DFT results

AM05 predicts that MgLaPt (#12) (pressure: 2 GPa) has a density of states within about 0.2 eV of the Fermi level of 0.674 states/eV per atom.
optB88-vdW predicts that La6FeCoSn2 (#107) (-1% strain applied along the [100] axis) has a density of states within about 0.2 eV of the Fermi level of 0.678 states/eV per atom.
WC predicts that LaPt2Al2 (#129) has a density of states within about 0.2 eV of the Fermi level of 0.749 states/eV per atom.
DFT-LDA gives Lu3InC (#221) a density of states within about 0.2 eV of the Fermi level of 0.149 states/eV per atom.
DFT-LDA gives CrFe5Al2 (#139) (-2.4% strain applied along the [001] axis) a density of states within about 0.2 eV of the Fermi level of 0.926 states/eV per atom, a spin polarisation near the Fermi level of 35.58 %, a largest spin moment on one atom of 2.094 μB, a magnetocrystalline anisotropy (positive for an easy axis) of -0.011 meV/atom, a magnetocrystalline anisotropy per volume (positive for an easy axis) of -0.172 MJ/m³ and an orbital moment of the most magnetic element of 0.019 μB.
SCAN predicts that In3GaAs3P (#123) has a density of states within about 0.2 eV of the Fermi level of 0.525 states/eV per atom.
HISS gives W3Au (#223) (+0.8% strain applied along the [111] axis) (remark: doubtful) a density of states within about 0.2 eV of the Fermi level of 0.583 states/eV per atom.
HSE06 hybrid DFT predicts that BeHgCuTe3 (#44) has a density of states within about 0.2 eV of the Fermi level of 0.260 states/eV per atom.
HSE06 hybrid DFT gives Ru2Sb3 (#167) a density of states within about 0.2 eV of the Fermi level of 0.494 states/eV per atom.
r2SCAN meta-GGA predicts that Nb5W4 (#139) (biaxially strained by -1.5% in the (001) plane, cell otherwise fixed) has a density of states within about 0.2 eV of the Fermi level of 0.744 states/eV per atom, an energy relative to the unstrained cell of 13.84 meV/atom and a mean in-plane stress, positive in tension of -8.443 GPa.
MS0 gives LaRh2O6 (P-31m) a density of states within about 0.2 eV of the Fermi level of 0.307 states/eV per atom, a spin polarisation near the Fermi level of -82.24 % and a largest spin moment on one atom of 0.771 μB.
r2SCAN meta-GGA predicts that Co2AuCu2In (P3m1) (at 16 GPa) has a density of states within about 0.2 eV of the Fermi level of 0.619 states/eV per atom, a spin polarisation near the Fermi level of -53.52 % and a largest spin moment on one atom of 1.390 μB.
r2SCAN meta-GGA predicts that Zr5Se4 (#87) (+1% strain applied along the [110] axis) has a density of states within about 0.2 eV of the Fermi level of 0.624 states/eV per atom, an energy relative to the unstrained cell of 0.547 meV/atom and a uniaxial stress, positive in tension of 0.751 GPa.
r2SCAN+rVV10 predicts that RuI3 (C2/m) has a density of states within about 0.2 eV of the Fermi level of 0.773 states/eV per atom, a spin polarisation near the Fermi level of -85.46 %, a shear modulus (Hill average) of 11.68 GPa, a Young's modulus (Hill average) of 28.44 GPa, a largest spin moment on one atom of 0.652 μB and a Poisson's ratio (Hill average) of 0.218.
DFT (PBEsol) gives PdAuAg2Sn6 (P2) (-0.8% uniaxial strain along [100]) a density of states within about 0.2 eV of the Fermi level of 0.407 states/eV per atom, an energy relative to the unstrained cell of 0.175 meV/atom and a uniaxial stress, positive in tension of -0.257 GPa.
r2SCAN meta-GGA predicts that Mn2Fe3Pd3 (R-3m) (remark: not the ground state) has a density of states within about 0.2 eV of the Fermi level of 0.524 states/eV per atom, a spin polarisation near the Fermi level of -47.06 % and a largest spin moment on one atom of 3.813 μB.